Simulation summary

| Formula | System | Method | Remark | E_seg at the most stable site (reference: most stable site in bulk Ru, negative = bound) [eV] |
|---|---|---|---|---|
| Ti solute at the (10-11)[1-210] STGB in hcp Ru | 1.52 solute atoms per nm² | DFT-PBEsol | the same calculation in r2SCAN missed its lab check | -0.27 |